Simulation summary

An O atom (bonded to 1 In and 2 Ga; 2.58 Å from the defect) at an O vacancy holding one H (charge -1; as H on metal; the missing O was bonded to 3 In; nearest metals In at 1.9 Å, In at 1.9 Å, In at 2.0 Å, Zn at 2.9 Å and Ga at 3.5 Å) in InGaZnO4 quenched into the amorphous state at 3 K ps⁻¹ was studied in LAK on r2SCAN geometries (remark: such values missed their lab check; a learned potential made the glass; metals trap two of the electrons, and in HSE06 such forms are almost never as stable as charge +1; includes a lasting rearrangement of the glass), where its ¹⁷O NMR quadrupolar coupling parameter C_Q equals 5.73 MHz. A Zr atom (in a molecule with no bond to the surface; bonded to 3 N and 5 C) of intact adsorbed ZrCp(NMe2)3 on amorphous SiO2 with 4.1 Si-CH3 groups/nm² (areal coverage of 0.69 per square nanometer) was studied in r2SCAN on r2SCAN+rVV10 geometries (remark: one small patch, and a learned potential made the glass), where its ground-state Bader charge of Zr equals 2.28 e, its q_Bader(Zr) with the core hole (hole charge included) equals 2.15 e and its Bader electrons gained by the adsorbate upon core-hole creation (overestimates the charge transfer) equals 0.05.